Within PBE, Li4Bi2NbSbO12 (Imm2) is found to have an energy of formation of -1.45 eV/atom.